First-principles data

Ba2Zn3Al4Si in P-4m2 was studied in r2SCAN, where its D_calc equals 4.56 g/cm³.